First-principles data

compound, method, computed upper sheet's gap [eV]
CaI2 on Bi2Te2S, HSE06 with r2SCAN's spin-orbit shift, 4.65
GeS on Bi2Te2Se, HSE06 with r2SCAN's spin-orbit shift, 2.38
1L-ZrSeS/1L-Bi2Te2S, HSE06 with r2SCAN's spin-orbit shift, 1.38
PtSe2 on Bi2Te3, HSE06 with r2SCAN's spin-orbit shift, 1.74
1L-CF/1L-PbBi2Te4, HSE06 with r2SCAN's spin-orbit shift, 4.91
1L-GaS/1L-BiTeBr, HSE06 with r2SCAN's spin-orbit shift, 3.30
1L-Mo0.25W0.75Se2/1L-Bi2Te3, HSE06 with r2SCAN's spin-orbit shift, 1.74
1L-MoSSe/1L-BiTeBr, HSE06 with r2SCAN's spin-orbit shift, 1.94
1L-BN/1L-Bi2Te2Se, HSE06 with r2SCAN's spin-orbit shift, 5.65
1L-SnSe2/1L-Bi2Te2Se, HSE06 with r2SCAN's spin-orbit shift, 1.45